compound, symmetry, theory, theoretical VBM–CBM gap [eV]
Ag1 Bi2 Rb1 Se4, Cmc2_1, HSE06, 1.2
elpasolite Rb2NaAlF6, Fm-3m, evGW0, 12.6